optB88-vdW//r2SCAN+rVV10 gives the reaction Hf(NMe2)4 → Hf(NMe2)3* + NMe2* (Hf(NMe2)4 = tetrakis(dimethylamido)hafnium) at a full inhibitor layer of (dimethylamino)dimethyl(octyl)silane (bound by SiMe2(nOct)(NMe2) → SiC12H28N* + ½ H2; 1.9 per nm²), less one molecule per cell, on clean Ru(0001) (1.57 nm² periodic slab model) (remark: not checked against measurements; the reference layer relaxed to a lower form) an apparent barrier (transition state vs. separated reactants) of 0.61 eV, an activation energy from the adsorbed state of 1.89 eV, a change in transition-state energy on inhibition, inhibited minus uninhibited, most favourable site on each surface of 3.17 eV and an E(adsorbed products) − E(separated reactants) of 0.25 eV.
transition-state theory on optB88-vdW//r2SCAN+rVV10 gives MoO2Cl2 adsorbed on a full inhibitor layer of acetic acid (bound by AcOH → C2H3O2* + ½ H2; 7.2 per nm²) on clean Pt(111) (1.67 nm² surface unit cell, gas-phase pressure of 10 Pa) (remark: not checked against measurements; with estimated vibrations) a common logarithm of the fraction of sites occupied by the intact molecule at equilibrium at 400 °C, disregarding reactions of -8.6.
rev-vdW-DF2//r2SCAN+rVV10 predicts that the reaction [C6H5N]H* + MoCl5 → [C6H5N]MoCl4* + HCl at a full inhibitor layer of aniline (bound by aniline + OH* → C6H6N* + H2O; 4.9 per nm²) on hydroxylated (0001) surface of wurtzite ZnO with 5.6 bridging OH groups per nm² (1.44 nm² periodic slab model) (remark: not checked against measurements; from a constrained structure, not a true saddle; the adsorbed precursor is ionized, so this holds only at about one per cell; the polar slab has an unscreened field) has an activation energy from the adsorbed state of 4.45 eV.
rev-vdW-DF2//r2SCAN+rVV10 predicts that tricarbonyl(trimethylenemethane)ruthenium adsorbed on a full inhibitor layer of (dimethylamino)trimethylsilane (bound by SiMe3(NMe2) → SiC5H14N* + H*; 2.7 per nm²) on clean (111) face of CoSi<sub>2</sub> exposing a Si-Co-Si triple layer (1.10 nm² periodic slab model) (remark: not checked against measurements) has a molecular adsorption energy (negative if bound) of -0.43 eV.